Crystal; Case; Method; Remark; Result
amorphous SiO2 with 4.1 OH per nm²; reaction O-H* + Hf(OiPr)4 → O-Hf(OiPr)3* + iPrOH (Hf(OiPr)4 = tetraisopropoxohafnium), 1.45 nm² cell; HSE06-D3(BJ)//r2SCAN+rVV10; "r2SCAN+rVV10 missed its lab check on barriers; a lower path may exist; one patch of a glass that a learned potential made; the slab has a lower form"; "activation energy from the adsorbed state 0.36 eV; apparent barrier (transition state vs. separated reactants) -1.34 eV"
bare Mo(110); "reaction MoCl5 → MoCl4* + Cl* at a full inhibitor layer of methanethiol (bound by MeSH → CH3S* + ½ H2; 7.8 per nm²), less one molecule per cell,, 1.54 nm² cell"; r2SCAN+rVV10; "not checked against measurements; from a constrained structure, not a true saddle; the adsorbed precursor is ionized, so this holds only at about one per cell; the inhibitors move aside, over an unknown barrier"; activation energy from the adsorbed state 0.91 eV
a-Al₂O₃ (7.2 OH/nm²); reaction PH3 → PH2* + H* (with the H going to the surface's O), supercell area of 1.11 nm²; HSE06-D3(BJ)//r2SCAN+rVV10; "r2SCAN+rVV10 missed its lab check on barriers; includes a surface proton's move; one patch of a glass that a learned potential made; other bonds change too; the slab has a lower form"; activation energy from the adsorbed state 1.35 eV
non-crystalline Si₃N₄ with 4.3 surface NH₂ and 4.3 surface NH per square nanometer; reaction ZrCl4 → ZrCl3* + Cl*, supercell area of 1.16 nm²; HSE06-D3(BJ)//r2SCAN+rVV10; "r2SCAN+rVV10 missed its lab check on barriers; its edge-sharing tetrahedra may be unusually reactive; one patch of a glass that a learned potential made; the slab has a lower form"; "activation energy from the adsorbed state 1.33 eV; apparent barrier (transition state vs. separated reactants) -1.02 eV"
GaN(0001)-(2×2)-Ga_ad, clean surface; "reaction GaCl3(g) → GaCl2* + Cl* (dissociative adsorption; GaCl2 goes to the Ga adatom and Cl to the Ga rest atom) at an adatom and the nearest rest atom (bare Ga and bare Ga), surface supercell of 1.05 nm²"; HSE06-D3(BJ)//r2SCAN+rVV10; "r2SCAN+rVV10 missed its lab check on barriers; the saddle may be that of another motion"; "activation barrier relative to the adsorbed state 0.54 eV; apparent activation energy (TS relative to the separated reactants) -2.92 eV; activation energy for the back reaction 0.96 eV"
H-Si(100) surface (2×1, 1 H on each dimer atom); "etch step (*Si)2(*SiH)SiH + HCl(g) → (*Si)(*SiH)SiHCl + *SiH (HCl breaking the Si-Si back bond; biaxially strained by +2%), in-plane cell area of 1.23 nm²"; HSE06-D3(BJ)//r2SCAN+rVV10 with a CCSD(T) cluster correction; r2SCAN+rVV10 missed its lab check on barriers; "activation barrier relative to the adsorbed reactants 1.51 eV; E(TS) − E(separated reactants) 1.32 eV; energy barrier for the reverse reaction 1.59 eV; overall reaction barrier, taken as the greatest climb from any state to one after it 1.51 eV"
Ge(100)-(2×1), with one H on each dimer atom; reaction Ge-H* + MoO2Cl2 → Ge-MoO2Cl* + HCl (ligand exchange on a hydrogen-ended surface), 1.28 nm² cell; r2SCAN+rVV10; not checked against measurements; "activation barrier relative to the adsorbed state 1.11 eV; apparent activation energy (TS relative to the separated reactants) 0.64 eV; E_b,rev referenced to the adsorbed products 0.45 eV; energetic span of the reaction path, desorption included (largest rise from any state to a later one) 1.11 eV"
amorphous MoO3 with 4.1 OH per nm² (a model of molybdenum's native oxide); reaction Ru(dmpd)2 → Ru(dmpd)* + dmpd* (Ru(dmpd)2 = bis(2,4-dimethylpentadienyl)ruthenium), 1.46 nm² cell; rev-vdW-DF2//r2SCAN+rVV10; "r2SCAN+rVV10 missed its lab check on barriers; a structure isn't fully relaxed; from a constrained structure, not a true saddle; includes a surface proton's move; its electronic state is in doubt; one patch of a glass that a learned potential made"; activation energy from the adsorbed state 2.33 eV
Si0.5Ge0.5(100)-(2×1), with one Cl on each dimer atom; "etch step (*Ge)GeCl3 → *GeCl + GeCl2(g) (GeCl2 leaving; once the site has reacted with 2 Cl2), at a site where one Ge atom starts bonded to Cl at 2.17, Cl at 2.17, Cl at 2.18, Ge at 2.57 Å, 1.22 nm² cell"; r2SCAN+rVV10; "this method missed its lab check on barriers; a lower path may exist; includes the strain of a crowded layer; one random arrangement of the alloy"; "kinetic barrier 0.46 eV; reverse barrier height referenced to the adsorbed products 0.67 eV; effective barrier including desorption, defined as the largest rise from any state to a later state 0.48 eV"
Co(0001) with 7.1 Cl per nm² on its terrace; etch step *CoCl2 + *Cl → CoCl3(g) (the Co is an adatom, and takes Cl from the terrace), 0.84 nm² cell; rev-vdW-DF2//r2SCAN+rVV10; not checked against measurements; "transition-state energy relative to the initial state of the path 0.19 eV; reverse barrier height referenced to the adsorbed products 0.22 eV"
a-WO₃ with 4.1 OH/nm² (W native oxide model); "reaction BuPO3H2 → O2P(OH)Bu* + H* (by O-H scission; BuPO3H2 = butylphosphonic acid), supercell area of 1.46 nm²"; rev-vdW-DF2//r2SCAN+rVV10; "r2SCAN+rVV10 missed its lab check on barriers; a lower path may exist; one patch of a glass that a learned potential made"; "activation energy from the adsorbed state 0.50 eV; apparent barrier (transition state vs. separated reactants) -1.07 eV"
hydroxylated monoclinic HfO2(-111), with 2.3 terminal OH and 2.3 bridging OH per nm²; "reaction O-MoO2Cl* + H2O → O-MoO2(OH)* + HCl (co-reactant's ligand exchange; following O-H* + MoO2Cl2 → O-MoO2Cl* + HCl; the grafted Mo is bonded to two O of the surface), 1.31 nm² cell"; RPBE//r2SCAN+rVV10; "r2SCAN+rVV10 missed its lab check on barriers; a higher saddle may lie on the way; the barrier may be largely the molecule's release from another site"; "activation barrier relative to the adsorbed state 1.51 eV; apparent activation energy (TS relative to the separated reactants) 0.75 eV; E_b,rev referenced to the adsorbed products 0.44 eV"
model native oxide of Cu: Cu₂O(100), bridging OH coverage 5.6 per nm²; reaction Ru(PhEt)(Et-chd) → Ru(PhEt)* + Et-chd (Ru(PhEt)(Et-chd) = (1-ethyl-1,4-cyclohexadiene)(ethylbenzene)ruthenium), supercell area of 1.43 nm²; optB88-vdW//r2SCAN+rVV10; "r2SCAN+rVV10 missed its lab check on barriers; a higher saddle may lie on the way; a lower path may exist; crowded by its periodic images"; activation energy from the adsorbed state 2.41 eV
hydrogen-covered Si₀.₂₅Ge₀.₇₅ (001) surface with 2×1 periodicity, apart from the reaction site; reaction SiH2Cl2(g) → SiH2Cl* + Cl* (dissociative adsorption) at the two atoms of one dimer (bare Si and bare Si), surface supercell of 2.51 nm²; r2SCAN+rVV10; "this method missed its lab check on barriers; one random arrangement of the alloy"; "activation barrier relative to the adsorbed state 0.11 eV; apparent activation energy (TS relative to the separated reactants) -0.30 eV; activation energy for the back reaction 2.06 eV; effective energy barrier (largest climb from any state to any later state on the path) 0.11 eV"
organosilica glass (SiCOH) with Si:CH3 = 3:1 (model composition Si₃₀C₁₀O₅₅H₃₀); reaction Si-CH3 + H2 → Si-H + CH4 of one molecule with one Si-CH3 bond, via the lowest-energy TS located among the bonds studied; rev-vdW-DF2 on r2SCAN+rVV10 geometries; "barely checked against measurements; the glass is a bond-switching model; probably about 0.2 eV too low, to judge by coupled cluster on molecules"; barrier to reaction from the molecule's energetically most favourable state beside the bond 2.50 eV
bare Cu(111) slab; "reaction OctPO3H2 → C8H18O3P* + H* (by C-H scission; OctPO3H2 = octylphosphonic acid), supercell area of 1.48 nm²"; optB88-vdW//r2SCAN+rVV10; "r2SCAN+rVV10 missed its lab check on barriers; crowded by its periodic images"; "activation energy from the adsorbed state 1.79 eV; apparent barrier (transition state vs. separated reactants) 0.10 eV"